Task: estimate the TASK result for GaLaSe2 (space group #4) (+1% biaxial strain in the (001) plane).
Answer: calculated smallest direct gap 1.547 eV

Q: What does GW (G₀W₀@r2SCAN) give for ZrSn2S3Se3 (space group P3m1)?
A: The calculated smallest direct gap is 1.667 eV.